Calculated properties

At the HSE06 ΔSCF on r2SCAN+rVV10 geometries level, an O atom (in Cl2OV; bonded to V) of the adsorbed product of the step N-H* + VOCl3 → N-VOCl2* + HCl on β-Si3N4(0001) with 6.0 NH2 and 6.0 NH per nm² (coverage 0.67 per nm²) (remark: its lab check passed, but had no case like this; the product may have lower forms; less sure, as electrons probably drifted into a level that the hole pulls down) shows a core-level O 1s binding energy (from the vacuum level of the adsorbate-free surface, calibrated to one measured line) of 535.21 eV.
According to RPBE, Au_4 on F-terminated TiN(111), F filling every site of the next N layer (lowest-energy structure found, unreacted with the surface) (remark: the same calculation in r2SCAN+rVV10 missed its lab check; a larger cell may hold a lower, longer shape; rests on an intact structure that is metastable against reacting with the surface; an idealized termination) has an energy per atom relative to the bulk metal of 1.10 eV, a binding energy per atom against free atoms (positive if bound) of 1.35 eV and an energy to split into adsorbed clusters of 2 and 2 atoms of 1.18 eV.
According to transition-state theory on RPBE with PBEsol's prefactor, a single Co adatom at an A step (with a square microfacet) of Zr(0001) (remark: the same calculation in r2SCAN+rVV10 missed its lab check on barriers; the program warned about an electronic state; functionals disagree on its spin; the slab's magnetism may be an artefact; the prefactor is assumed, and may be tenfold off) has a rate per path of descending the step by exchange (25 °C) of 3e+06 s⁻¹, a rate per path of descending the step by exchange (100 °C) of 5e+07 s⁻¹, a rate per path of descending the step by exchange (250 °C) of 1.2e+09 s⁻¹ and a rate per path of descending the step by exchange (400 °C) of 7e+09 s⁻¹.
At the B3LYP-D4/C-PCM with 12 explicit outer waters level, aqueous [WO(C2H4NO2)(OH)2(H2O)] (octahedral, doublet, ligand bound by 1 amine N and 1 carboxyl O; ligand, in any protonation state: glycinate) shows a number of hydrogen bonds accepted from the outer waters of 6.
At the HSE06 ΔSCF on r2SCAN geometries level, an O atom (neighbours Zn at 1.94 Å (which has 4 O), Zn at 2.03 Å (5 O), In at 2.11 Å (5 O), Zn at 2.11 Å (3 O); 2.76 Å from the defect) at interstitial H (charge -1; as H on metal; nearest metals Zn at 1.6 Å, Zn at 1.9 Å, In at 2.2 Å, Zn at 3.0 Å and In at 3.4 Å) in a-InZnO (In:Zn = 1:2) (remark: not checked against measurements; a learned potential made the glass; usually not the lowest form at this charge; without the cell's charged background, about 0.2 eV higher per unit of positive charge) shows a core-level O 1s binding-energy shift (relative to its element's mean in the defect-free film) of 0.13 eV.
At the DFT-HSE06 level, a Si interstitial in ordered Ga0.875Al0.125As (F-43m) (atomically ordered alloy, each species in equilibrium with its pure elemental phase) (remark: a lower state may be missing; not checked against measurements) shows a formation energy with Fermi level in mid gap of 3.94 eV, a most stable charge with Fermi level in mid gap of 2 e, a formation energy with Fermi level at valence band top (charge +2) of 2.45 eV and a formation energy with Fermi level at valence band top (charge 0) of 4.27 eV.
At the r2SCAN+rVV10 level, the band of the skeletal bend at N bonded to two C and two Ir (mixed with the rock of CH3 bonded to N; the highest in wavenumber of 3 such; one mode per cell) at the reacting site before the step NMe2* + H* → HNMe2 (earlier: HNMe2 dissociates at a bond to H) on pristine Ir(111) (1.0 nm² supercell) (remark: not checked against measurements) shows an infrared intensity (per cell, field normal to the surface) of 0.0 km/mol.
At the PBEsol ΔSCF on r2SCAN+rVV10 geometries level, an O atom (bonded to C and Si, and to Ti of the surface; one of 2 alike) of intact adsorbed Si(nPr)(OMe)3 on hydroxylated anatase TiO2(001), with 4.7 terminal OH per nm² (coverage 0.78 per nm²) (remark: its lab check passed, but had no case like this; the real surface's full reconstruction is left out) shows a core-level O 1s binding energy (from the vacuum level of the adsorbate-free surface, calibrated to one measured line) of 537.67 eV and a core-level O 1s binding-energy shift (relative to the substrate's own line) of 1.98 eV.
According to r2SCAN with HSE06 band edges, Fe on the Al site in ordered Ga0.25Al0.75P (P-43m) (atomically ordered alloy, each species in equilibrium with its pure elemental phase) (remark: not checked against measurements) has a formation energy with Fermi level in mid gap of 2.11 eV and a most stable charge with Fermi level in mid gap of 0.00 e.
According to DFT-r2SCAN, an O atom (bonded to 1 In and 2 Ga; 3.32 Å from the defect) at interstitial H (charge -1; as a hydroxyl; nearest metals Ga at 2.6 Å, Ga at 2.7 Å, Ga at 2.8 Å, Ga at 2.9 Å and Ga at 3.0 Å) in a-InGaO (In:Ga = 1:5) (remark: not checked against measurements; a learned potential made the glass; metals trap two of the electrons, and in HSE06 such forms are almost never as stable as charge +1; includes a lasting rearrangement of the glass; without the cell's charged background, about 0.2 eV higher per unit of positive charge; with the core hole its sign may differ) has an initial-state O 1s binding-energy shift (relative to its element's mean in the defect-free film) of -0.53 eV and an initial-state O 1s binding-energy shift (relative to the same atom without the defect) of -0.51 eV.
At the r2SCAN + Landauer transport level, the Σ97 (978)[11-2] symmetric tilt grain boundary in bcc Ta (remark: this method missed its lab check; may depend on the cell's size; may not be converged) shows a specific resistance of 0.894 fΩ m², a mean electron reflection probability of 60.5 % and a Landauer conductance per area of 0.6771 ×10¹⁵ S/m².
At the rev-vdW-DF2 level, SiClOCH(CH3)2(ads) → CH3CH(CH3)O(ads) + SiCl(ads) on mixed-terminated (Si/Ti) Ti5Si3(0001) (remark: this method missed its lab check; the program warned about an electronic state; the barrier may be too low, as DFT didn't follow the whole path) shows an activation barrier from the adsorbed reactant of 0.58 eV.
According to HSE06-D3(BJ)//r2SCAN+rVV10, the reaction Si(SiH3)4(g) + H* → Si(SiH3)3* + SiH4(g) (exchange with a surface group; the two bonds swap partners) at a surface Si atom on H-covered Si(001)-2×1 (2.36 nm² cell) (remark: its k-points omit Γ, so the gap may be too wide) has a lowest unoccupied level of the slab (after the step, with any gaseous product gone, relative to vacuum) of -3.23 eV.
At the RPBE//rev-vdW-DF2 level, the surface reaction NH3* + I* → NH2* + HI* on an Mo/Si-terminated tetragonal MoSi2(110) slab (remark: not checked against measurements) shows a reaction energy (each species adsorbed separately) of 1.40 eV.
According to PBEsol on HSE06 geometries, Co on Hf's site in HfZrO4 (Pc) (polar orthorhombic phase, Hf and Zr in alternate (001) planes, charge -2, spin 3/2, about C1 symmetry, nucleus: O with 2 Zr at 2.08 to 2.20 Å, 1 Hf at 2.16 Å and 1 Co at 2.28 Å, 2.28 Å from the atom with the most spin) has an isotropic ¹⁷O hyperfine coupling a of -9.27 MHz, an axial ¹⁷O hyperfine coupling b (A∥ = a + 2b) of -3.09 MHz, a quadrupole coupling eQVzz/h of ¹⁷O of -1.58 MHz and a net spin on the atom (in its Voronoi cell) of 0.048 electrons.
At the PBE0-D3(BJ)//ωB97X-D3(BJ) level, the gas-phase dissociative ionization e⁻ + IrCp(vtms) → Ir(vtms)⁺ (rearranged) + Cp + 2 e⁻ (vtms: vinyltrimethylsilane) (remark: not checked against measurements) shows a thermochemical threshold energy at 0 K of 10.10 eV.